Calculated properties

HSE06 gives a (331)-oriented Mg2C surface (space group Fm-3m) (top layer Mg, then C, from the bulk band edges) an electron affinity of 2.5 eV.
HSE06 predicts that a (110)-oriented Pb3P2S8 surface (space group P213) (top layer half a layer of Pb2S4, then S, from the bulk band edges) has an electron affinity of 3.4 eV.
HSE06 predicts that a (110)-oriented MgCu2SiTeSe3 surface (space group Cm) (top layer half a layer of Mg, then Te, from the bulk band edges) has an electron affinity of 3.9 eV.
r2SCAN predicts that a (101)-oriented CoSr2N2 surface (space group I4/mmm) (top layer Sr, then N, from the bulk band edges) has an electron affinity of 1.5 eV.